First-principles data

ωB97X-D3(BJ) gives gaseous HfCl4(NH3)⁺ (doublet, cation of: amminetetrachlorohafnium) a shortest centre–ligand Hf–Cl bond distance of 2.284 Å, a maximum Hf–Cl distance (central atom to ligand) of 2.459 Å, an internuclear separation R(Hf–N) of 2.293 Å, a smallest Cl–Hf–Cl bond angle of 63 degrees, a maximum Cl–Hf–Cl valence angle of 123 degrees and a smallest Cl–Hf–N bond angle of 83 degrees.
PBE0-D3(BJ) predicts that gaseous HfCl3(hmds) (hmds: bis(trimethylsilyl)amido) has a shortest Hf-Cl distance, centre to ligand of 2.322 Å, a largest Hf-Cl separation between central Hf and a ligand Cl of 2.335 Å, a distance from the central Hf to the ligand N atom of 1.987 Å, an IAO atomic charge at the Hf centre of 1.27 e and a QTAIM charge on the central Hf of 2.44 e.